DFT results

compound	space group	method	mean atomic volume [Å3/atom]
K2LaYS4	P2/m, no. 10	r2SCAN+rVV10	27.1
Ba2MgPd4Ge3	P-4m2, no. 115	DFT (r2SCAN)	21.4
BaGdAuSe2S	Cmcm, no. 63	r2SCAN+rVV10	25.6
Sr2Au3Al4Sn	P-4m2, no. 115	DFT (r2SCAN)	21.9
HfZrPt4Zn2	P4/mmm, no. 123	DFT (r2SCAN)	16.0
Ti4Pt2O	Fd-3m, no. 227	DFT (r2SCAN)	14.3
Mg2RhZn	Cmcm	DFT (r2SCAN)	16.6
Cs2PuI2Br4	I4/mmm, no. 139	r2SCAN+rVV10	39.5
Ni2Pt5Cu2	C2/m, no. 12	DFT (r2SCAN)	13.6
MgZr6Zn5	Immm, no. 71	DFT (r2SCAN)	18.9
Ce4SiBr6	Pbam, no. 55	r2SCAN+U	39.5
MgFeRhIr	F-43m, no. 216	DFT (r2SCAN)	13.9